surface-bound SiF2I on IrSi (011) in the b < a < c axis setting, Si-terminated by rev-vdW-DF2 (remark: some starts fell apart, so it may be short-lived) => minimum adsorbate–surface Si–Ir distance 2.29 Å, minimum adsorbate–surface I–Si distance 2.70 Å, r(F–Si) within the adsorbate 1.61 Å, r(Si–I) within the adsorbate 2.68 Å
the reaction Al(CH3)3Cl* → Al(CH3)3* + Cl* on Al-terminated Al3Ta(110) by optB88-vdW//rev-vdW-DF2 (remark: this method puts whole depositions too far uphill) => ΔE of reaction with adsorbates at infinite separation -0.23 eV